DFT results

| Compound | Symmetry | Functional | Remark | Result |
|---|---|---|---|---|
| Sr4SbNbO8 | C2/m | SevenNet-l3i5 (machine-learned potential) | without LO-TO splitting | highest Γ-point phonon frequency 605 1/cm |
| GeSi5C6 | P3m1 | PBE | - | hole conductivity effective mass (directional harmonic mean) 0.606 m₀ |